First-principles data

Compound	Symmetry	Case	Theory	Remark	Result
RbFeSe2	I-4m2	-	SevenNet-0 (machine-learned potential)	not the ground state	volume per atom 29 Å3/atom
ZrMo2O8	C2/c	-2.4% uniaxial strain along [010], other dimensions held	GGA-PBEsol	-	energy difference ΔE with respect to the unstrained lattice 2.708 meV atom⁻¹; tension-positive uniaxial stress -2.874 GPa